formula & case & functional & d$_{min}$(O_ads-Ir_surf) [Å] & d$_{min}$(H···O) of O-H···O hydrogen bonds, adsorbate H to acceptor [Å] & largest Δd(C-O) on adsorption [Å] & largest Δd(O-H) on adsorption [Å] \\
\hline
iPrOH adsorbed on Ir(111), with a quarter layer of O in fcc hollows (2×2) & not dissociated, surface concentration 0.98E14 cm-2 & r2SCAN+rVV10 & 2.17 & 2.22 & 0.042 & 0.010 \\